Calculated properties

crystal, space group, case, method, remark, result
"aqueous conversion of [Co(CHO2)(H2O)5]⁺ (octahedral, quartet, ligand bound by 1 carboxyl O) to [Co(CHO2)(H2O)4]⁺ (octahedral, quartet, ligand bound by 2 carboxyl O)", -, "balanced by liquid water; ligand, in any protonation state: formate", PBE0-D3(BJ)/SMD//B3LYP-D4 with no outer waters, not checked against measurements, Gibbs energy change under standard-state conditions at 25 °C 5.4 kJ mol⁻¹
N on O's site in amorphous In-Ga-Zn oxide (In:Ga:Zn = 10:1:1), -, "charge +1, as N bonded to an O, with O bonded to In at 2.22 Å, In at 2.24 Å, and N bonded to Ga at 1.93 Å, Ga at 1.98 Å, Zn at 2.00 Å", r2SCAN, a learned potential made the glass, interatomic distance of the O–N bond 1.512 Å; highest harmonic LVM wavenumber of the defect in a rigid host 788 cm-1; Bader charge q_Bader of that O -0.88 e; Bader charge q_Bader of that N -0.93 e
mono-Cl-terminated Si(100)-(2×1) (one Cl bonded to each dimer atom), -, "etch step (*Si)2SiCl2 + HCl(g) → (*Si)SiCl3 + *SiH (HCl breaking the Si-Si back bond; once the site has reacted with 1 HCl), periodic surface cell, 1.18 nm² in area", ωB97M-V//r2SCAN+rVV10 with a CCSD(T) cluster correction, not checked against measurements; includes the strain of a crowded layer, adsorption energy before reaction (negative if bound) -0.18 eV; ΔE from the separated reactants to the product -0.69 eV
amorphous InGaZnO4 (a-InGaZnO4), -, "In atom (bonded to 5 O; 3.84 Å from the defect) at an O vacancy holding one H (charge -1; as H on metal; the missing O was bonded to 1 In and 2 Ga; nearest metals Ga at 1.5 Å, Zn at 1.6 Å, Zn at 2.3 Å, Ga at 2.5 Å and Ga at 3.0 Å)", r2SCAN, "not checked against measurements; a learned potential made the glass; metals trap two of the electrons, and in HSE06 such forms are almost never as stable as charge +1; without the cell's charged background, about 0.2 eV higher per unit of positive charge; with the core hole its sign may differ", "initial-state chemical shift of the In 1s binding energy from its mean in the defect-free film 0.40 eV; In 1s BE shift (initial state only, same atom, defective minus pristine) -0.11 eV"
"In-doped wurtzite AlN with In on 25% of cation sites, confined to alternate (0001) planes", -, "variable-cell relaxation to zero stress, Al36In12N48 supercell", r2SCAN+rVV10, -, mean Z* of Al normal to the c axis 2.56 e; mean Z*33 of Al (3 ∥ c) 2.73 e; mean Z* of In normal to the c axis 2.67 e; mean Z*33 of In (3 ∥ c) 2.76 e; mean Z* of N normal to the c axis -2.59 e; mean Z*33 of N (3 ∥ c) -2.74 e
Ti at the Σ5 (310)[001] symmetric tilt grain boundary in fcc Ir, -, "substituting for Ir, 1.07 solute atoms per nm²", r2SCAN, -, d_min(Ti-Ir) 2.61 Å; Bader-analysis charge state of the titanium solute (negative = electrons gained) 1.63 e; expansion normal to the boundary relative to the clean boundary 0.00 Å
gaseous TaBr, -, name: tantalum monobromide, ωB97M-V//ωB97X-D3(BJ), a ground state's spin is unsure, cation energy change on optimisation from the neutral molecule's geometry -0.08 eV
aqueous cleavage of the Ge-O bond of Ge(GeH3)3-OGeH3 (a cluster model of germanium's native oxide) by water, -, "direct pathway with no adduct intermediate, in pure water, 3 extra water molecules treated explicitly", LC-ωPBE-D3(BJ)/SMD//B3LYP-D4, this method missed its lab check; the change with temperature is unreliable, base-10 logarithm of the per-bond Eyring rate (s⁻¹) in neat water at 80 °C -3.3; base-10 logarithm of the per-bond Eyring rate (s⁻¹) in neat water at 160 °C -2.0
SiH2Cl* → SiH2* + Cl* on W(110), -, -, r2SCAN+rVV10//rev-vdW-DF2, not checked against measurements, reaction energy for separately adsorbed reactants and products -0.89 eV
beta-Si3N4, P63/m, "Ge on Si's site next to a vacancy of N, charge 0, spin 1/2, on the N site with 3 Si at a mean 1.73 Å, about Cs symmetry", PBEsol on HSE06 geometries, -, total spin population on the Ge atoms 0.10 electrons; total spin population on the N atoms 0.33 electrons; total spin population on the Si atoms 0.56 electrons
Cu2ScSi2, I4/mmm, -, r2SCAN+SOC, not checked against measurements, "ballistic-limit conductance per cross-sectional area, current crossing the (001) plane 0.387 ×10¹⁵ S/m²; ballistic-limit conductance per cross-sectional area, current crossing the (100) plane 0.415 ×10¹⁵ S/m²; ballistic-limit conductance per cross-sectional area, current crossing the (110) plane 0.400 ×10¹⁵ S/m²; ballistic-limit conductance per cross-sectional area, current crossing the (101) plane 0.415 ×10¹⁵ S/m²; ballistic-limit conductance per cross-sectional area, current crossing the (111) plane 0.399 ×10¹⁵ S/m²; direction-averaged specific Sharvin conductance 0.407 ×10¹⁵ S/m²"
pseudomorphic Au on Pd(111), -, 2 monolayers, r2SCAN+rVV10, the program warned about an electronic state; the slab's magnetism may be an artefact, "electronic work function (EWF) 5.38 eV; minimum first-layer–substrate Pd distance 2.85 Å; Bader partial charge per atom in the first layer 0.00 e; surface-layer spin moment per atom, magnitude, from Hirshfeld analysis 0.01 μ_B; top-layer d-band center, εd − EF -3.81 eV"
amorphous In-Ga oxide (In:Ga = 1:5), -, "O atom (bonded to 3 Ga; 2.62 Å from the defect) at an O vacancy holding one H (charge +1; as H on metal; the missing O was bonded to 3 Ga; nearest metals Ga at 1.9 Å, Ga at 2.1 Å, Ga at 2.3 Å, In at 3.0 Å and Ga at 3.4 Å)", HSE06 on r2SCAN geometries, such values missed their lab check; a learned potential made the glass, ¹⁷O quadrupolar coupling constant C_Q 6.98 MHz
ZnO, P63mc, "wurtzite structure, in shear on (0001) along [1-100], other stresses relaxed", r2SCAN, -, "lowest phonon frequency at 31.5% shear strain (small-supercell wavevectors, translational modes excluded, negative if imaginary) 1.21 THz"
gas-phase dissociative ionization e⁻ + As(OMe)2 → As(OMe)⁺ + OCH3 + 2 e⁻, -, -, PBE0-D3(BJ)//ωB97X-D3(BJ), not checked against measurements, thermodynamic threshold (T = 0 K) 10.94 eV
"reaction TaO(OH)2-OTaO(OH)2 + HO2⁻ (aq, Ta-O cleavage, anion O-O bond kept, Ta2O5 cluster model)", -, "1 M etchant, 3 more waters treated explicitly, bond from the metal to the incoming group forms first", PBE0-D3(BJ)/SMD//B3LYP-D4, "this method missed its lab check; includes the metal's uptake of water; the metal may hold too few waters; forms with a further bridge, which can be much lower, were left out", "ΔG of the reactant complex vs. separated reactants (25 °C) -76.6 kJ mol⁻¹; G_rel of the 1st intermediate (intact bond, new metal-bound group other than H2O, T = 25 °C, referenced to separated reactants) -90.7 kJ mol⁻¹; G(INT2) − G(separated reactants) at 25 °C (bond intact, new non-aqua ligand on the metal) -82.8 kJ mol⁻¹; ΔG‡(TS3) relative to separated reactants (Ta–O formation + 2 H transfers, 25 °C) -88.0 kJ mol⁻¹; Gibbs energy ΔG at 25 °C of the third intermediate referenced to the separated reactants (uncleaved bond, new ligand other than water at the metal centre) -120.4 kJ mol⁻¹; Gibbs free energy change from the separated reactants to the product complex at 25 °C -67.5 kJ mol⁻¹"
amorphous SiO2 with 4.1 OH per nm², -, "reaction O-H* + butanal → O-(butanal·H)*, 1.45 nm² cell, gas at 10 Pa", transition-state theory on rev-vdW-DF2//r2SCAN+rVV10, "this method missed its lab check on sticking probabilities; one patch of a glass that a learned potential made; the product can fall back, so it assumes a further step that takes 1 s; the slab has a lower form", "log10(net TOF / s⁻¹) at 150 °C, without competing reactions -8.0; log10(net TOF / s⁻¹) at 250 °C, without competing reactions -9.3; log10(net TOF / s⁻¹) at 350 °C, without competing reactions -10.1; log10(net TOF / s⁻¹) at 450 °C, without competing reactions -10.7"
gas-phase reaction Al(CH3)3 + HOSiH2OSiH2OH → Al(OSiH2OSiH2OH)(CH3)2 + CH4, -, second reactant: a molecular model of a pair of neighbouring silanols; surface modeled: silica, transition-state theory with Eckart tunneling on ωB97M-V//ωB97X-D3(BJ), "not checked against measurements; a proton relay through the neighboring OH wasn't searched, and can be far lower; overstated, as the saddle lies below the reactants", log10 of the high-pressure-limit rate constant (cm³ molecule⁻¹ s⁻¹) at 100 °C -12.6; log10 of the high-pressure-limit rate constant (cm³ molecule⁻¹ s⁻¹) at 200 °C -13.2; log10 of the high-pressure-limit rate constant (cm³ molecule⁻¹ s⁻¹) at 300 °C -13.6; log10 of the high-pressure-limit rate constant (cm³ molecule⁻¹ s⁻¹) at 400 °C -13.9
wurtzite AlN with Zn on 12.5% of the cation sites and compensating vacancies on 4.17% of the N sites, -, "stress-free, one quasi-random Al42Zn6N46 cell", r2SCAN+rVV10, -, mass density ρ 3.526 g cm⁻³; effective IR-active phonon frequency for E ⊥ c 654 cm-1; effective polar phonon frequency parallel to c 587 cm-1
TiSi2, Fddd, "stoichiometric crystal, with a the shortest axis and c the longest", r2SCAN + transition-state theory with r2SCAN vibrations, this method missed its lab check on diffusion in compounds; leaves out a mechanism that could be faster; a lower path may exist, "Ea(Df.u., ∥ c, 300 °C) for net transport of whole formula units, non-tracer 4.84 eV; common logarithm of the c-axis net-transport diffusivity (not the tracer value) of whole formula units in cm²/s at 100 °C -63.8; common logarithm of the c-axis net-transport diffusivity (not the tracer value) of whole formula units in cm²/s at 300 °C -41.0; common logarithm of the c-axis net-transport diffusivity (not the tracer value) of whole formula units in cm²/s at 400 °C -34.7; D0,c(formula unit), net transport, not tracer 30 cm²/s; c-axis activation volume for net diffusive transport of whole formula units (not tracer diffusion) 0.71 atomic volumes"
free-standing (100) film of 6 cation layers cut from body-centred tetragonal (P42/mnm) GaN, -, "indices in the a, b, c = 5.5, 5.5, 3.2 Å setting, adsorbate-free", LDA on r2SCAN+rVV10 geometries, not checked against measurements, surface formation energy (mean of both faces) 1.33 J m-2; relative energy (bulk P63mc wurtzite taken as zero) 365.7 meV per cation; energy of the crystal that it was cut from relative to the bulk wurtzite (P63mc) phase 124.9 meV per cation; magnitude of the vacuum-level offset between the two faces 0.00 eV
gas-phase reaction BCl2I → BCl2 + I, -, -, a collision-limit estimate on ωB97M(2)//PBE0-D3(BJ), not checked against measurements, log10 of an upper bound on the high-pressure rate constant in s⁻¹ at 200 °C -20.3; log10 of an upper bound on the high-pressure rate constant in s⁻¹ at 300 °C -13.9; log10 of an upper bound on the high-pressure rate constant in s⁻¹ at 400 °C -9.4
O interstitial at the asymmetric Σ75 (3 -4 0)/(2 -11 10) grain boundary in fcc Rh (misorientation 52.2°), -, "ML-potential energy ranking 3 of 164 (1 = lowest energy), solute loading 0.92 atoms per nm²", RPBE, not checked against measurements, solute segregation energy with respect to the most stable solute site in bulk Rh (negative for attraction) -1.43 eV
amorphous In-Ga-O with In:Ga = 1:1, -, "O atom (bonded to 2 In and 1 Ga; 3.13 Å from the defect) at an O vacancy holding one H (charge +1; as H on metal; the missing O was bonded to 3 In and 1 Ga; nearest metals Ga at 1.8 Å, In at 2.3 Å, In at 2.4 Å, Ga at 3.2 Å and In at 3.3 Å)", LAK on r2SCAN geometries, such values missed their lab check; a learned potential made the glass, ¹⁷O quadrupolar coupling constant C_Q 5.28 MHz
cleavage of the Ta(SiCl3)Cl3–Cl bond in gas-phase Ta(SiCl3)Cl4, -, -, PBE0-D3(BJ)//ωB97X-D3(BJ), not checked against measurements, bond dissociation energy (BDE) at 0 K 3.76 eV
bare Ru(0001) slab, -, "reaction Hf(NMe2)4 → Hf(NMe2)3* + NMe2* (Hf(NMe2)4 = tetrakis(dimethylamido)hafnium) at a full inhibitor layer of CF3COOH (bound by CF3COOH → C2O2F3* + ½ H2; 6.3 per nm²), less one molecule per cell,, 1.57 nm² of surface per supercell", rev-vdW-DF2//r2SCAN+rVV10, "not checked against measurements; the adsorbed precursor is ionized, so this holds only at about one per cell; the inhibitors move aside, over an unknown barrier", Ea from the adsorbed state 2.27 eV
wurtzite InN, P63mc, "interstitial P, with the pure elements as reservoirs", rev-vdW-DF2 with HSE06 band edges, an unsure finite-size correction; a lower state may be missing; the guest may have taken a host atom's site; not checked against measurements, formation energy (EF = Eg/2) -0.04 eV; ground-state defect charge for EF − EV = Eg/2 5 e
an isolated pair of neutral N and Pt atoms, -, "lowest electronic state found, relative to the separate atoms", scalar-relativistic PBE0, "not checked against measurements; lacks spin-orbit coupling, which matters here", V(r = 1.4 Å) -0.560 eV; V(r = 1.5 Å) -2.630 eV
amorphous Ga-Zn-O with Ga:Zn = 2:1, -, "random atom, in the absence of defects", LAK ΔSCF on r2SCAN geometries, not checked against measurements; a learned potential made the glass, "mean Ga 2p core-level binding-energy shift over 4 sites (relative to the Ga mean in the defect-free film) -0.16 eV; Ga 2p chemical shift with respect to the average Ga 2p binding energy in the defect-free film, lowest of 4 sites -0.50 eV; Ga 2p core-level binding energy shift relative to the Ga average in the defect-free film (maximum over 4 sites) 0.26 eV; 1-standard-deviation spread of the Ga 2p XPS chemical shift over 4 sites 0.31 eV; mean O 1s core-level binding-energy shift over 16 sites (relative to the O mean in the defect-free film) -0.09 eV; O 1s chemical shift with respect to the average O 1s binding energy in the defect-free film, lowest of 16 sites -0.77 eV"
substitutional Ni at the Al site of the Σ5 (310)[001] symmetric tilt grain boundary in CsCl-type NiAl, -, boundary-plane supercell of 0.78 nm² containing one antisite atom, r2SCAN, not checked against measurements; the host has moments that may be an artifact, "Rice-Wang Δ(2γ_int) per antisite atom, negative if embrittling, for the as-cleaved site of the antisite atom 0.78 eV; change in the work of separation per area (antisite atom left where the cleavage finds it) 0.16 J/m²; free-surface segregation energy from a substitutional site in bulk NiAl (negative if bound) (antisite atom left where the cleavage finds it) 0.18 eV"
cubic Y2O3, Ia-3, "nitrogen substitutional on oxygen (NO), each chemical potential set to the energy per atom of the pure element", rev-vdW-DF2 with HSE06 band edges, not checked against measurements, formation energy (EF = Eg/2) 5.13 eV; ground-state defect charge for EF − EV = Eg/2 -1 e
unimolecular gas-phase decomposition of InH2(OH2) to InH2 + H2O, -, -, r2SCAN-D4//ωB97X-D3(BJ), not checked against measurements, bond dissociation energy (BDE) at 0 K 0.39 eV